Calculations on the Ta-Pt-Al compound TaPtAl (F-43m) (temperature: 300, mass of: Al, mass: 32.6) with Boltzmann equation in r²SCAN, with Al's mass set to 32.6 yield a directionally averaged κL at 300 K from the r2SCAN phonon BTE with one element's mass altered of 45.37 W m-1 K-1, a largest principal value of the r2SCAN BTE lattice thermal conductivity tensor at 300 K with the mass of one element artificially altered of 45.37 W m-1 K-1, a r2SCAN BTE phonon thermal conductivity κph in the direction of poorest heat conduction at 300 K, with one element assigned a different mass of 45.37 W m-1 K-1, a ratio of κph along the most conductive direction to that along the least conductive at 300 K with one element assigned a different mass (Boltzmann transport, r²SCAN meta-GGA) of 1.00, a direction-averaged κL at 300 K without isotope scattering (r2SCAN phonon BTE, modified atomic mass for one element) of 45.66 W m-1 K-1 and a mean relative phonon linewidth at 300 K (BTE, r2SCAN, one element's mass changed) of 0.28 %.
With Boltzmann equation in r²SCAN+rVV10, with O's mass set to 21.1, we obtain for wurtzite beryllium oxide (P6_3mc) (temperature: 300, grain: 20, mass of: O, mass: 21.1) a directionally averaged κL at 300 K from the r2SCAN phonon BTE with one element's mass altered of 290.55 W m-1 K-1, a largest principal value of the r2SCAN BTE lattice thermal conductivity tensor at 300 K with the mass of one element artificially altered of 291.81 W m-1 K-1, a r2SCAN BTE phonon thermal conductivity κph in the direction of poorest heat conduction at 300 K, with one element assigned a different mass of 288.04 W m-1 K-1, a ratio of κph along the most conductive direction to that along the least conductive at 300 K with one element assigned a different mass (Boltzmann transport, r²SCAN meta-GGA) of 1.01, a direction-averaged κL at 300 K without isotope scattering (r2SCAN phonon BTE, modified atomic mass for one element) of 296.02 W m-1 K-1 and a mean relative phonon linewidth at 300 K (BTE, r2SCAN, one element's mass changed) of 0.20 %.
Calculations on NaLiBa2B2S6 (P2_1/c) (temperature: 300, mass of: Na, mass: 108.0) with Boltzmann equation in r²SCAN, with Na's mass set to 108 yield a directionally averaged κL at 300 K from the r2SCAN phonon BTE with one element's mass altered of 0.57 W m-1 K-1, a largest principal value of the r2SCAN BTE lattice thermal conductivity tensor at 300 K with the mass of one element artificially altered of 0.66 W m-1 K-1, a r2SCAN BTE phonon thermal conductivity κph in the direction of poorest heat conduction at 300 K, with one element assigned a different mass of 0.45 W m-1 K-1, a ratio of κph along the most conductive direction to that along the least conductive at 300 K with one element assigned a different mass (Boltzmann transport, r²SCAN meta-GGA) of 1.49, a direction-averaged κL at 300 K without isotope scattering (r2SCAN phonon BTE, modified atomic mass for one element) of 0.57 W m-1 K-1 and a mean relative phonon linewidth at 300 K (BTE, r2SCAN, one element's mass changed) of 4.77 %.
Calculations on ScSiTe3 (R-3) (temperature: 300, mass of: Sc, mass: 175.0) with Boltzmann equation in r²SCAN+rVV10, with Sc's mass set to 175 (remark: relaxed again to a c axis 8% shorter than its try's) yield a directionally averaged κL at 300 K from the r2SCAN phonon BTE with one element's mass altered of 3.96 W m-1 K-1, a largest principal value of the r2SCAN BTE lattice thermal conductivity tensor at 300 K with the mass of one element artificially altered of 5.44 W m-1 K-1, a r2SCAN BTE phonon thermal conductivity κph in the direction of poorest heat conduction at 300 K, with one element assigned a different mass of 0.98 W m-1 K-1, a ratio of κph along the most conductive direction to that along the least conductive at 300 K with one element assigned a different mass (Boltzmann transport, r²SCAN meta-GGA) of 5.56, a direction-averaged κL at 300 K without isotope scattering (r2SCAN phonon BTE, modified atomic mass for one element) of 4.02 W m-1 K-1 and a mean relative phonon linewidth at 300 K (BTE, r2SCAN, one element's mass changed) of 0.77 %.